With r²SCAN+rVV10, we obtain for a C atom (in C6H18HfN3; bonded to 3 H and N; one of 6 alike) of the adsorbed product of the step O-H* + Hf(NMe2)4 → O-Hf(NMe2)3* + HNMe2 on (100) surface of Si0.5Ge0.5 with each dimer capped by OH at silicon and H at germanium, the groups alternating sides along the row (at a coverage of 0.82/nm²) (remark: one random arrangement of the alloy; the product may have lower forms) a shortest C–H bond of 1.09 Å, a max. C-H bond distance of 1.10 Å, an interatomic distance between bonded C and N atoms of 1.44 Å and a height above the topmost non-hydrogen atom of the adsorbate-free surface of 3.6 Å.
With r²SCAN+rVV10, we obtain for a C atom (bonded to 3 H and C; one of 3 alike) of intact adsorbed (2,4-dimethylpentadienyl)(ethylcyclopentadienyl)ruthenium on dehydrated a-SiO2 surface carrying free OH groups (1.4 per nm²) alongside strained, exposed Si atoms (at a coverage of 0.69/nm²) (remark: one small patch, and a learned potential made the glass; the surface is metastable, as it has a lower form) a shortest C–H bond of 1.09 Å, a max. C-H bond distance of 1.10 Å, a carbon–carbon bond length of 1.50 Å and a height above the topmost non-hydrogen atom of the adsorbate-free surface of 0.4 Å.
With r²SCAN+rVV10, we obtain for a C atom (bonded to 3 H and C) of intact adsorbed acetic acid on adsorbate-free Al(111) (at a coverage of 0.91/nm²) a shortest C–H bond of 1.09 Å, a max. C-H bond distance of 1.10 Å, a carbon–carbon bond length of 1.50 Å and a height above the topmost non-hydrogen atom of the adsorbate-free surface of 3.3 Å.
With r²SCAN+rVV10, we obtain for a C atom (bonded to 3 H and N; one of 3 alike) of intact adsorbed NMe3 on amorphous HfO2 surface at a coverage of 6.7 OH per nm² (at a coverage of 0.84/nm²) (remark: one small patch, and a learned potential made the glass) a shortest C–H bond of 1.09 Å, a max. C-H bond distance of 1.10 Å, an interatomic distance between bonded C and N atoms of 1.47 Å and a height above the topmost non-hydrogen atom of the adsorbate-free surface of -1.2 Å.
Calculations on a C atom (bonded to 3 H and Al; one of 2 alike) of intact adsorbed AlMe2(OiPr) on amorphous Si3N4 with 4.3 NH2 and 4.3 NH per nm² (coverage 0.86 per nm²) with r²SCAN+rVV10 (remark: one small patch, and a learned potential made the glass; the surface is metastable, as it has a lower form) yield a shortest C–H bond of 1.09 Å, a max. C-H bond distance of 1.10 Å, an interatomic distance between bonded C and Al atoms of 1.97 Å and a height above the topmost non-hydrogen atom of the adsorbate-free surface of 2.1 Å.
With r²SCAN+rVV10, we obtain for a C atom (bonded to 3 H and C; C-C 1.52 Å; one of 2 alike) of intact adsorbed AlEt3 on adsorbate-free Ru(0001) (at a coverage of 0.99/nm²) (remark: partly dissociated, with a bond stretched by over 18%) a shortest C–H bond of 1.09 Å, a max. C-H bond distance of 1.11 Å and a height above the topmost non-hydrogen atom of the adsorbate-free surface of 2.9 Å.
Calculations on a C atom (in C2H5; bonded to 3 H and C) of reacted ZnEt2 (split into C2H5Zn (on Rh) and C2H5 (on Rh)) on adsorbate-free Rh(111) (at a coverage of 1.01/nm²) with r²SCAN+rVV10 (remark: other products may be lower) yield a shortest C–H bond of 1.09 Å, a max. C-H bond distance of 1.12 Å, a carbon–carbon bond length of 1.52 Å and a height above the topmost non-hydrogen atom of the adsorbate-free surface of 2.6 Å.
Calculations on a C atom (in C6H18HfN3; bonded to 3 H and N; one of 6 alike) of the adsorbed product of the step O-H* + Hf(NMe2)4 → O-Hf(NMe2)3* + HNMe2 on hydroxylated MgO(111), with 13.1 bridging OH per nm² (coverage 1.09 per nm²) with r²SCAN+rVV10 (remark: the product may have lower forms) yield a shortest C–H bond of 1.09 Å, a max. C-H bond distance of 1.11 Å, an interatomic distance between bonded C and N atoms of 1.44 Å and a height above the topmost non-hydrogen atom of the adsorbate-free surface of 2.8 Å.
Calculations on a C atom (bonded to 2 H, C and Al; one of 2 alike) of intact adsorbed AlEt3 on NiAl(110) (clean surface) (at a coverage of 1.08/nm²) with r²SCAN+rVV10 yield a shortest C–H bond of 1.09 Å, a max. C-H bond distance of 1.10 Å, a carbon–carbon bond length of 1.53 Å, an interatomic distance between bonded C and Al atoms of 2.00 Å and a height above the topmost non-hydrogen atom of the adsorbate-free surface of 3.2 Å.
Calculations on a C atom (in C8H25MoN4; bonded to 3 H and N; one of 8 alike) of reacted Mo(NMe2)4 (turned into C8H25MoN4 (with H from the slab, on O)) on amorphous Al2O3 surface at a coverage of 7.2 OH per nm² (at a coverage of 0.90/nm²) with r²SCAN+rVV10 (remark: one small patch, and a learned potential made the glass; the surface is metastable, as it has a lower form; other products may be lower) yield a shortest C–H bond of 1.09 Å, a max. C-H bond distance of 1.10 Å, an interatomic distance between bonded C and N atoms of 1.46 Å and a height above the topmost non-hydrogen atom of the adsorbate-free surface of 3.6 Å.
Calculations on a C atom (in C8H27MoN4; bonded to 3 H and N; one of 8 alike) of reacted Mo(NMe2)4 (turned into C8H27MoN4 (with H3 from the slab, on O)) on TiN(111) slab capped by a complete O plane in place of the next N plane, with one O–H bond per three capping O atoms (at a coverage of 1.08/nm²) with r²SCAN+rVV10 (remark: an idealized termination; other products may be lower) yield a shortest C–H bond of 1.09 Å, a max. C-H bond distance of 1.10 Å, an interatomic distance between bonded C and N atoms of 1.48 Å and a height above the topmost non-hydrogen atom of the adsorbate-free surface of 2.8 Å.
Calculations on a C atom (bonded to 2 H and 2 C, and to Mo of the surface) of intact adsorbed butanal on bare Mo(110) (coverage 0.89 per nm²) with r²SCAN+rVV10 yield a shortest C–H bond of 1.09 Å, a max. C-H bond distance of 1.16 Å, a minimum C–C bond length of 1.51 Å, a largest bonded C–C distance of 1.53 Å, a C(adsorbate)-Mo(surface) bond distance of 2.58 Å and a height above the topmost non-hydrogen atom of the adsorbate-free surface of 2.6 Å.